Na2HgSn [F-43m]; r²SCAN; V/N: 24 Å^3/atom
HfS8Sn2Zr [P3m1], +1.6% biaxial strain in the (0001) plane, other dimensions held; LDA; hole effective mass mh* harmonically averaged over directions: 0.781 m₀; E(ε) − E(0): 5.164 meV/atom; average in-plane stress (tensile positive): 2.584 GPa
CdZnSSe [P3m1], +1.2% uniaxial strain along [0001]; LDA; V/N: 23 Å^3/atom
willemite-II N4Si3 [I-43d], at 4 GPa; GGA-PBEsol; calculated E_gap: 4.0 eV [measured: N4Si3 (amorphous) at ambient pressure: band gap 5.0 eV (298 K)]
Ge4STe3 [Pm]; optB88-vdW (remark: doubtful); electron effective mass m*: 0.22 m₀
AgF6KV [F-43m]; PBE+U; V/N: 18 Å^3/atom
Cd4Mg2S3Se3 [P-3m1]; GGA-PBE; mean density of states in a window of roughly ±0.4 eV centred on EF: 0.084 states/eV per atom
Ca4Fe8MnO17 [C2]; PBE+U; ΔHf: -2.2 eV atom⁻¹
GeMgN2 [P2_1/c]; RPBE; electron effective mass m*: 0.24 m₀
LaVSe4 [P-6m2]; HSE; net magnetization: 0.3 μB/atom
HfO5W [I4mm], at 1.5 GPa; MACE-MPA-0 (machine-learned potential); V/N: 20 Å^3/atom
Cu2GaO4Sc [P-3m1], at 12 GPa; GW (G0W0 from PBE); calculated E_gap: 2.6 eV